Within r2SCAN+rVV10, a free-standing (010) slab of antipolar orthorhombic (Pbca) ZrO2 with 6 cation layers (indices for (a, b, c) = (10.1, 5.3, 5.1) Å, 2 H2O(ads) per 51 Å² on each side) (remark: not checked against measurements) is found to have an energy relative to the bulk monoclinic (P21/c) phase and free H2O at 0 K of 166.0 meV per cation and an energy of the crystal that it was cut from relative to the bulk monoclinic (P21/c) phase of 21.0 meV per cation.